Calculated properties

| compound | system | functional | remark | log10 of the rate constant (s⁻¹) for reaction from the adsorbed state at 300 °C | log10 of the rate constant (s⁻¹) for reaction from the adsorbed state at 400 °C |
|---|---|---|---|---|---|
| Si(100)-2×1 saturated with coadsorbed OH and H (one pair per dimer, all OH on one side of the row) | reaction O-H* + SiCl4 → O-SiCl3* + HCl (first ligand exchange), 1.18 nm² surface cell | transition-state theory on HSE06-D3(BJ)//r²SCAN+rVV10 with a CCSD(T) cluster correction | r2SCAN+rVV10 missed its lab check on barriers | 6.2 | 7.0 |